HSE06 hybrid DFT gives tetragonal P1 Pb1 Sr1 (P4/nmm) (at 4.5 GPa) a density of electronic states g(E) within roughly 0.2 eV on either side of the Fermi level of 0.215 states/eV per atom.
SOGGA gives tetragonal Co1 Mn1 S2 (P-4m2) a density of electronic states g(E) within roughly 0.2 eV on either side of the Fermi level of 0.686 states/eV per atom and a mean Fermi velocity ⟨v_F⟩ of 2.192 10⁵ m/s.
WC gives tetragonal Pd5 Rh1 V2 (I4/mmm) a density of electronic states g(E) within roughly 0.2 eV on either side of the Fermi level of 1.153 states/eV per atom, a spin polarization ratio near the Fermi energy of 73.58 % and a largest local spin magnetic moment μ_spin of 1.036 μB.
AM05 predicts that tetragonal In1 Sc2 Zr1 (P4/mmm) has a density of electronic states g(E) within roughly 0.2 eV on either side of the Fermi level of 0.964 states/eV per atom and a mean Fermi velocity ⟨v_F⟩ of 2.801 10⁵ m/s.
DFT-LDA gives cubic Co1 In1 Mn2 (F-43m) (remark: not the ground state) a density of electronic states g(E) within roughly 0.2 eV on either side of the Fermi level of 0.861 states/eV per atom, a mean Fermi velocity ⟨v_F⟩ of 2.705 10⁵ m/s, a spin polarization ratio near the Fermi energy of -37.31 % and a largest local spin magnetic moment μ_spin of 3.298 μB.
r2SCAN meta-GGA predicts that orthorhombic O4 W1 Y1 (Cmmm) (-2% biaxial strain in the (001) plane) has a density of electronic states g(E) within roughly 0.2 eV on either side of the Fermi level of 0.399 states/eV per atom, an E(ε) − E(0) of 9.315 meV atom⁻¹ and an average in-plane normal stress (+ tensile, − compressive) of -6.082 GPa.
SCAN+rVV10 gives MgHfZnGa (Pmmm) (on the lattice of MgTiZnGa) a density of electronic states g(E) within roughly 0.2 eV on either side of the Fermi level of 0.299 states/eV per atom and a mean Fermi velocity ⟨v_F⟩ of 6.753 10⁵ m/s.
DFT (PBEsol) gives cubic Al1 Ta1 Ti2 (Fm-3m) a density of electronic states g(E) within roughly 0.2 eV on either side of the Fermi level of 1.029 states/eV per atom, a mean Fermi velocity ⟨v_F⟩ of 3.099 10⁵ m/s, a Hill shear modulus of 56.37 GPa, a Young's modulus (Voigt–Reuss–Hill average) of 149.6 GPa, a single-crystal elastic constant C11 of 188.0 GPa and a single-crystal elastic constant C12 of 122.7 GPa.
DFT-LDA predicts that MoP2 (C2/m) has a density of electronic states g(E) within roughly 0.2 eV on either side of the Fermi level of 0.251 states/eV per atom.
DFT-LDA gives tetragonal Pt3 Ti1 (I4/mmm) (on the lattice of TiAl3) a density of electronic states g(E) within roughly 0.2 eV on either side of the Fermi level of 0.655 states/eV per atom and a mean Fermi velocity ⟨v_F⟩ of 3.350 10⁵ m/s.
HSE12 predicts that trigonal Cu2 P2 Zr1 (P-3m1) has a density of electronic states g(E) within roughly 0.2 eV on either side of the Fermi level of 0.077 states/eV per atom.
rev-vdW-DF2 predicts that orthorhombic Ga2 Hf5 N2 Zr1 (Amm2) (on the lattice of ZrV5Ga2N2) has a density of electronic states g(E) within roughly 0.2 eV on either side of the Fermi level of 0.531 states/eV per atom.
HSE12 gives HfW2SiC4 (P3m1) a density of electronic states g(E) within roughly 0.2 eV on either side of the Fermi level of 0.159 states/eV per atom.
r2SCAN meta-GGA gives monoclinic Ag1 Au2 (C2/m) a density of electronic states g(E) within roughly 0.2 eV on either side of the Fermi level of 0.258 states/eV per atom.
SCAN gives cubic Au1 Ca1 La1 Zn1 (F-43m) a density of electronic states g(E) within roughly 0.2 eV on either side of the Fermi level of 0.640 states/eV per atom and a mean Fermi velocity ⟨v_F⟩ of 4.694 10⁵ m/s.
HSE06 hybrid DFT gives tetragonal Cu1 Zr4 (I4/mmm) a density of electronic states g(E) within roughly 0.2 eV on either side of the Fermi level of 0.747 states/eV per atom.